Calculated properties

crystal, space group, theory, cell volume per atom [Å³/atom]
Sc3S2, R-3m, r2SCAN+SOC, 19.6